[revTPSS] Ta (Fd-3m): near-Fermi-level density of states (DOS, window half-width ≈ 0.2 eV) = 1.054 states/eV per atom
[RPA@r2SCAN] In2BiSe (P4/mmm): enthalpy of formation = -0.23 eV per atom
[GGA-PBEsol] VAu₃S₃Te (R3m, No. 160): enthalpy of formation = -0.26 eV per atom
[r2SCAN+D3(BJ)] HfVSn₃S₁₀ (hafnium vanadium tin sulfide) (P3m1, No. 156): enthalpy of formation = -0.90 eV per atom